{"formula": "W at the coincidence-site-lattice (CSL) interface of Cu(111) and trigonal Ta2N(0001) with Ta termination", "case": "one solute per 0.72 nm² of interface, lattice-matched at 13:9 surface cells with a 13.9° twist, mismatch strain of -1.2% and -1.2% taken up by Ta2N", "xc": "r²SCAN", "remark": "this method missed its lab check; an idealized interface, with no sites tried inside the Ta2N; the conductor would break within itself first", "Rice-Wang change in the work of separation per solute atom (negative if embrittling) (solute on the Ta2N fracture surface) [eV]": 0.66, "change in the work of separation per area (solute on the Ta2N fracture surface) [J/m²]": 0.15}
{"formula": "ZnO", "sg": "P63mc", "case": "Na on Zn's site at the threading screw (c-type) dislocation, Burgers vector [0001], line along [0001], lowest core structure found, one defect per 10.4 Å of line", "xc": "r²SCAN", "remark": "not checked against measurements", "transition level above the bulk valence band (0/-1, at the core) [eV]": 0.46}
{"formula": "Ga on Mo's site in amorphous Mo2C", "case": "mean over sites", "xc": "r²SCAN", "remark": "not checked against measurements; a learned potential made the glass", "substitution energy (against bulk Ga and bulk Mo) [eV]": 0.39}
{"formula": "interstitial Cu near the interface of amorphous SiO2 on amorphous InGaZnO4", "case": "0.2 Å into the amorphous InGaZnO4 from interface 2, bonded to 4 O at charge +3, bonded to 2 O at charge +1", "xc": "HSE", "remark": "one site in one model", "net spin moment (charge state +1) [μB]": 0.00, "length of the Cu atom's shortest bond, to O (charge state +1) [Å]": 1.847, "intrinsic atomic orbital (IAO) charge of the Cu atom (charge state +1) [e]": 0.75}
{"formula": "alpha-SnO", "sg": "P4/nmm", "case": "F on O's site next to K on Sn's site, charge 0, atom: O with 3 Sn at 2.13 to 2.15 Å and 1 K at 2.59 Å, 2.6 Å from the defect", "xc": "PBEsol ΔSCF on r2SCAN geometries", "remark": "such values missed their lab check", "core-level O 1s binding-energy shift (relative to the perfect crystal) [eV]": -0.36}
{"formula": "monoclinic HfO2", "sg": "P2_1/c, No. 14", "case": "S–Sn complex (S_{O}–Sn_{Hf}), charge -2, on the O site with 3 Hf at 2.04 to 2.14 Å, atom: S with 4 Hf at 2.38 to 3.13 Å, 1 Sn at 2.65 Å and 8 O at 2.65 to 3.04 Å, part of the defect", "xc": "r²SCAN", "Bader charge of S (ground state) [e]": -1.14}
{"formula": "gas-phase reaction Ti(SiH3)(OMe)3 → Ti(OMe)3 + SiH3", "xc": "a collision-limit estimate on PBE0-D3(BJ)", "remark": "not checked against measurements", "log10 of an upper bound on the high-pressure rate constant in s⁻¹ (200 °C)": -2.7, "log10 of an upper bound on the high-pressure rate constant in s⁻¹ (300 °C)": 1.1, "log10 of an upper bound on the high-pressure rate constant in s⁻¹ (400 °C)": 3.7}
{"formula": "monoclinic ZrO2", "sg": "P2_1/c, No. 14", "case": "Pt incorporated on the Zr sublattice (Pt_{Zr}), charge -3, spin 1/2, about C1 symmetry, nucleus: O with 3 Zr at 2.03 to 2.25 Å, 5.02 Å from the atom with the most spin", "xc": "r2SCAN on HSE06 geometries", "remark": "this charge is never the stable one", "quadrupole coupling eQVzz/h of ¹⁷O [MHz]": -0.67, "net spin on the atom (in its Voronoi cell) [electrons]": 0.007}
{"formula": "hydroxylated (101) face of α-cristobalite SiO2 with 4.9 OH nm⁻² present as single silanols", "case": "band of the antisymmetric deformation of CH3 bonded to O (6 modes per cell) at the reacting site before the step O-Hf(OMe)3* + H2S → O-Hf(OMe)2(SH)* + MeOH (earlier: Hf(OMe)4 monomer binds at O-H and loses OMe as MeOH), simulation cell of 1.6 nm²", "xc": "r2SCAN+rVV10", "remark": "not checked against measurements", "infrared intensity (per cell, field normal to the surface) [km/mol]": 9.4}
{"formula": "perovskite SrZrO3 with 1 Zn for Zr and 2 Ta for Zr in 8 formula units", "case": "lowest arrangement found, stress-free, space group P-1, pseudocubic axes a ≤ b ≤ c", "xc": "r2SCAN+rVV10", "remark": "this method missed its lab check", "soft-mode frequency along a [cm-1]": 207, "soft-mode frequency along b [cm-1]": 106, "soft-mode frequency along c [cm-1]": 198, "soft-mode share of the ionic permittivity along a": 0.12, "soft-mode share of the ionic permittivity along b": 0.10, "soft-mode share of the ionic permittivity along c": 0.11}
{"formula": "amorphous Ga-Zn-O with Ga:Zn = 1:5", "case": "O atom (neighbours Ga at 1.85 Å (which has 4 O), Zn at 1.88 Å (4 O), Zn at 1.91 Å (4 O)), defect-free, melt-quenched sample 2, broadened by 1 eV, energy scale aligned to the experimental peak of ZnO", "xc": "r2SCAN with a full core hole", "remark": "not checked against measurements; a learned potential made the glass", "peak cross-section of the O K-edge absorption (1st of 2 peaks) [Mb]": 0.95, "peak cross-section of the O K-edge absorption (2nd of 2 peaks) [Mb]": 0.44}
{"formula": "bare Cu(100) surface", "case": "ordered monolayer of the alkyne C8H6 (R-C≡CH → RCC* + ½ H2, R = phenyl)", "xc": "BEEF-vdW on rev-vdW-DF2 geometries", "remark": "this kind of calculation missed its lab check", "packing density with the lowest energy per molecule (out of 3.94, 4.51 and 5.26) [molecules/nm²]": 3.94}
{"formula": "a-In–Ga–Zn–O with cation ratio In:Ga:Zn = 4:2:3", "case": "In atom (neighbours O at 2.03, 2.06 and 2.10 Å; nearest metal Zn at 2.70 Å; 3.54 Å from the defect) with the most spin in its sphere at an O vacancy holding one H (charge 0; as H on metal; the missing O was bonded to 2 In and 1 Zn; nearest metals Zn at 1.8 Å, In at 1.8 Å, In at 3.3 Å, Ga at 3.5 Å and In at 3.5 Å)", "xc": "LAK on r2SCAN geometries", "remark": "not checked against measurements; a learned potential made the glass; it may ionize in a larger cell; the isotropic part lacks core polarization; this form is never the stable one in HSE06", "isotropic ¹¹⁵In hyperfine coupling [MHz]": 4918, "principal ¹¹⁵In hyperfine value (smallest in size) [MHz]": 4821, "principal ¹¹⁵In hyperfine value (middle in size) [MHz]": 4822, "principal ¹¹⁵In hyperfine value (largest in size) [MHz]": 5111}
{"formula": "gaseous Bi2Br6 in the saturated vapor over solid BiBr3", "case": "C2/m, layered, Z(primitive) = 2", "xc": "rev-vdW-DF2", "remark": "this method missed its lab check on differences between like compounds; melting and decomposition are ignored; this functional's sublimation energies depend on the pseudopotentials", "mole fraction (at the temperature where the vapor pressure is 1 Torr)": 1.3e-05}
{"formula": "bilayer of GaSe-type Ga2SSe (S-Ga-Ga-Se from the bottom) on GaSe in AbbA BccB stacking", "case": "site letters run upward, cations lowercase and anions uppercase, layers constrained to equal in-plane lattice constants", "xc": "rev-vdW-DF2", "remark": "not checked against measurements", "electrostatic potential step (vacuum above minus below) [mV]": 221.1, "interlayer shear mode of rigid layers [cm-1]": 14.4, "interlayer breathing mode of rigid layers [cm-1]": 25.7}
{"formula": "bare RuO2(110)", "case": "ordered monolayer of the phosphonic acid C6H7O3P (R-PO(OH)2 → RPO3H* + H*, R = phenyl, H* on a surface anion), 3.4 molecules per nm², 2 per cell", "xc": "optB88-vdW on rev-vdW-DF2 geometries", "remark": "this kind of calculation missed its lab check; r2SCAN+rVV10's magnetism here may be an artefact; such changes were mostly too negative; noisy by about 0.05 eV; without spin, though the layer may be magnetic", "change in work function on coating [eV]": -0.73}